oxidative addition Pt(CH₃)₂(g) + N₂H₄(g) → Pt(CH₃)₂(NH₂)₂(g) by transition-state theory with Eckart tunneling on r2SCAN-D4//ωB97X-D3(BJ) (remark: the same calculation in ωB97M-V missed its lab check on rates; spin-contaminated; may be far slower at low pressure) → common logarithm of the high-pressure limiting rate coefficient in cm³ molecule⁻¹ s⁻¹ at 100 °C -16.6, common logarithm of the high-pressure limiting rate coefficient in cm³ molecule⁻¹ s⁻¹ at 200 °C -16.1, common logarithm of the high-pressure limiting rate coefficient in cm³ molecule⁻¹ s⁻¹ at 300 °C -15.7, common logarithm of the high-pressure limiting rate coefficient in cm³ molecule⁻¹ s⁻¹ at 400 °C -15.4
gas-phase reaction Ru(chd)(CO)2 + HOSiH2OSiH2OH → RuH(OSiH2OSiH2OH)(chd)(CO)2, second reactant: a molecular model of a pair of neighbouring silanols; surface modeled: silica; chd: 1,3-cyclohexadiene by transition-state theory with Eckart tunneling on PBE0-D3(BJ)//ωB97X-D3(BJ) (remark: not checked against measurements; a proton relay through the neighboring OH wasn't searched, and can be far lower) → common logarithm of the high-pressure limiting rate coefficient in cm³ molecule⁻¹ s⁻¹ at 100 °C -26.4, common logarithm of the high-pressure limiting rate coefficient in cm³ molecule⁻¹ s⁻¹ at 200 °C -24.4, common logarithm of the high-pressure limiting rate coefficient in cm³ molecule⁻¹ s⁻¹ at 300 °C -23.1, common logarithm of the high-pressure limiting rate coefficient in cm³ molecule⁻¹ s⁻¹ at 400 °C -22.1